Calculated properties

(100) intermetallic FeCo4Ni8 surface in C2/m, #12, film thickness 11.7 Å
functional: DFT (PBEsol)
work function: 4.6 eV

(110) intermetallic Rh8Cu surface in I4/mmm, #139, film thickness 22.6 Å
functional: r2SCAN meta-GGA
work function: 5.1 eV

(100) ordered Hf0.5Ti0.5Ni surface in P2_1/m, #11, film thickness 14.2 Å
functional: DFT (PBEsol)
work function: 4.0 eV

(100) intermetallic V3W2Mo3 surface in Immm, #71, film thickness 6.1 Å
functional: HISS
work function: 4.1 eV

BaRu2O8 in C2/m, (110) surface, 9.4 Å film
functional: DFT-LDA
work function: 5.7 eV

(110) intermetallic TiPtAu surface in I4mm, #107, film thickness 4.7 Å
functional: DFT (PBEsol)
work function: 4.7 eV

La2C2O, thin (010)-oriented layer, film thickness ~9 Å, plane indexed on the ordered lattice, B replacing the outermost C atoms
functional: r2SCAN meta-GGA
work function: 3.1 eV

lanthanum cobalt aluminum silicide La3CoAl3Si2, thin (10-10)-oriented layer, film thickness ~12 Å, plane indexed on the ordered lattice, Sc replacing the outermost La atoms
functional: DFT (PBEsol)
work function: 3.8 eV

Y3AuZn2 in P-3m1, (11-20) surface, 12.5 Å film
functional: r2SCAN+SOC
work function: 3.6 eV

(110) intermetallic ScPd2Ga surface in Fm-3m, #225, film thickness 11.1 Å
functional: r2SCAN meta-GGA
work function: 4.0 eV

Hf3S2SeTe3, neutral Se vacancy in a sheet, 36-atom cell
functional: DFT-LDA
remark: doubtful
work function: 4.7 eV

intermetallic NiAgZn4, thin (100)-oriented layer, t_film ≈ 13 Å, surface ∥ parent {001}_tet, Li replacing the outermost Zn
functional: r2SCAN meta-GGA
work function: 2.9 eV

(110) intermetallic ScIrCoSn surface in F-43m, #216, film thickness 8.9 Å
functional: r2SCAN+rVV10
work function: 4.1 eV

intermetallic ZrAg4, thin (001)-oriented layer, ~14 Å thick ({110} of the parent cubic lattice), outermost Ag replaced by Au
functional: HSE06 hybrid DFT
work function: 3.9 eV

MnFe4Al3 in P4/mmm, (110) surface, 9.9 Å film
functional: DFT (PBEsol)
work function: 4.8 eV

(110) intermetallic AuBi surface in Fm-3m, #225, film thickness 14.4 Å
functional: v2-sregTM
work function: 4.4 eV